Calculated properties

Task: estimate the TASK on r²SCAN geometries result for substitutionally Ce-doped MgZnO$_2$ (Pmc21, 6.25% of Mg sites, 1.3×10²¹ cm⁻³) (ordered alloy, periodically repeated neutral dopants, lattice constants fixed at the undoped r2SCAN values, no SOC) (remark: not checked against measurements).
Answer: E$_F$ − E$_{CBM}$ 0.960 eV

Q: What does r²SCAN+rVV10 give for the band of the Hf-O stretch of OH bonded to two Hf (one mode per cell) at the reacting site before the step O-H* + O-MoO2Cl* → (O)2MoO2* + HCl (earlier: MoO2Cl2 binds at O-H and loses Cl as HCl) on hydroxylated monoclinic HfO$_2$($\bar{1}$11) slab carrying 2.3 bridging and 2.3 terminal OH groups per square nanometer (1.3 nm² per periodic cell) (remark: such values missed their lab check in r2SCAN+rVV10; other bonds also changed, which the equation doesn't show; less sure, as it couples to atoms that were held)?
A: The harmonic frequency is 502 cm-1.

Q: What does ωB97M-V/SMD//B3LYP-D4 give for W–O bond cleavage in WO$_2$(OH)-OWO$_2$OH (a cluster model of WO$_3$) by OH⁻ in aqueous solution (hydrolysis in 1 M etchant with 2 extra explicit solvent waters) (remark: this method missed its lab check; the change with temperature is unreliable; rough, as its top isn't a saddle; the metal has fewer neighbors than in many solids, so may react far more easily than its film; the metal may hold too few waters; ωB97M-V's barriers on metals are below measured ones; forms with a further bridge, which can be much lower, were left out)?
A: The Gibbs free energy of activation ΔG‡ at 80 °C for the greatest climb from the reactants or any previously reached minimum is 25.5 kJ mol⁻¹ and the log10 of the Eyring rate constant per bond (s⁻¹) at 80 °C and 1 M etchant is 9.1.

Q: What does r²SCAN+rVV10 give for the band of the C-H stretch of CH3 bonded to two Rh (the lower in wavenumber of 2 such; one mode per cell) at the reacting site before the step Me* + H* → CH4 (earlier: CH4 dissociates at a bond to H) on uncovered (111) face of rhodium (1.0 nm² per periodic cell) (remark: not checked against measurements)?
A: The infrared intensity per cell for polarization perpendicular to the surface is 1.7 km/mol.

Task: estimate the ωB97M-V/SMD//B3LYP-D4 result for the aqueous cleavage of the Ge-H bond of GeH2(GeH3)-H (a cluster model of germanium) by HF2⁻ with NH4⁺ (3 further explicit waters, etchant at 1 mol/L, its parts already together, direct path with no adduct) (remark: this method missed its lab check).
Answer: E$_{elec}$(RC) rel. to isolated reactants -24.8 kJ mol⁻¹, electronic energy of the transition state relative to the separated reactants (Ge-F forms, Ge-H breaks and H transfer) 80.4 kJ/mol and electronic energy of the exit-channel complex relative to the separated-reactant asymptote -18.2 kJ mol⁻¹

Q: What does RPBE//rev-vdW-DF2 give for the SiH$_2$I$_2$* → SiHI$_2$* + H* step on RhSi(011) with Si termination, MnP prototype, axes b < a < c, and 8.8 Cl per nm² preadsorbed (slab cell with a surface area of 1.58 nm²) (remark: not checked against measurements)?
A: The ΔE of reaction with adsorbates at infinite separation is -0.81 eV.

Task: estimate the DD-r²SCAN result for a substitutional Tc impurity at the Zr site in baddeleyite (ZrO$_2$) (total magnetization (μB): 2 for q = +1, 3 for q = 0) (remark: the host also self-traps holes; such values missed their lab check).
Answer: vertical emission energy for radiative capture of a hole by the defect in charge state 0 0.82 eV and optical ionization energy (vertical) for hole detrapping from charge +1 3.75 eV

Task: estimate the TASK result for interstitial hydrogen near the interface between Si$_4$O$_5$N$_2$ and Si(001) (interface 1, 1.3 Å deep in Si, 1 bonded N neighbours when charged +1, 1 bonded Si when charged -1) (remark: one site in one model; its depth differs with its charge; the same calculation in HSE06 missed its lab check).
Answer: E$_t$ − E$_v$ (+1/-1), Si 0.68 eV

Q: What does PBEsol ΔSCF on r²SCAN+rVV10 geometries give for an O atom (bonded to H and C; donating an H bond to O) of intact adsorbed acetylacetone (enol) on bare zinc-blende ZnS(110) (surface coverage 0.82 nm⁻²) (remark: not checked against measurements)?
A: The O 1s XPS chemical shift vs. O bonded to H and C in gaseous acetylacetone is 0.43 eV.

Q: What does DFT-HSE06 give for a Si dangling bond (backed by three Si) with added CH3 near the interface of SiO2 on Si0.75Ge0.25(001) strained to Si (0.8 Å into the Si0.75Ge0.25 from interface 2) (remark: one site in one model; its depth differs with its charge)?
A: The total spin magnetic moment (q = 0) is 0.00 μ_B.

Task: estimate the r²SCAN+rVV10//rev-vdW-DF2 result for SiF3 adsorbed on Si-terminated HfSi(210) (axes b < c < a) (remark: the same calculation in rev-vdW-DF2 missed its lab check).
Answer: formation energy relative to HF(g), SiH$_4$(g) and H$_2$(g) -5.02 eV

Q: What does DFT-r2SCAN give for Ti migration by the vacancy mechanism in IrAl [Pm-3m] (on Ir's site, paired with a vacancy of Ir) (remark: this method missed its lab check; the ideal crystal is unstable in this method; an upper bound)?
A: The activation energy of diffusion at a fixed vacancy concentration is 5.08 eV.

Task: estimate the RPBE on rescaled r²SCAN geometries result for helium trapped by the nickel vacancy in Ni$_3$Si [Pm$\bar{3}$m] (V_Ni-trapped He, 8 Ni/4 Si coordination, V_Ni formation counted, referenced to He(g) and pure Ni) (remark: not checked against measurements).
Answer: E$_{sol}$ (no ZPE) 3.59 eV and ΔE$_{sol}$ (with r2SCAN ZPE correction) 3.69 eV

Q: What does RPBE//rev-vdW-DF2 give for SiHI$_2$ adsorbed on the Si-terminated Mo$_3$Si(110) surface precovered with 11.8 Si atoms/nm² (slab cell with a surface area of 1.35 nm²) (remark: the same calculation in rev-vdW-DF2 missed its lab check on clean surfaces; an adsorbed state may be short-lived)?
A: The adsorption energy penalty vs. the clean surface (positive = weaker binding) is 0.65 eV.

Q: What does DFT-r2SCAN give for La on Hf's site next to P on Si's site in HfSiO4 [I41/amd] (charge -2) (remark: such values missed their lab check, which had only other elements)?
A: The initial-state Hf 4f core-level binding energy shift relative to the pristine crystal for an atom 3.7 Å from the defect center is -0.99 eV and the initial-state Hf 4f core-level binding energy shift relative to the pristine crystal for an atom 4.3 Å from the defect center is -1.17 eV.

Task: estimate the r²SCAN+rVV10 result for a shorted capacitor of polar (Pca21) Hf0.5Zr0.5O2 (001) on Ti-ended TiN(111) and under Pd(111) (8 cation planes thick, ordered alloy, rock-salt TiN and fcc Pd strained to fit the film, abrupt single-domain model, polarization counted from cubic fluorite, polarized toward the top interface) (remark: not checked against measurements; the top electrode is strained by up to 5.4%).
Answer: zero-field surface-normal polarization of the local structure at mid-thickness (cubic fluorite taken as P = 0) 73.5 μC/cm², electric displacement at the centre of the film 79.3 μC/cm² and out-of-plane lattice strain in the center of the film relative to bulk under the same in-plane strain -0.9 %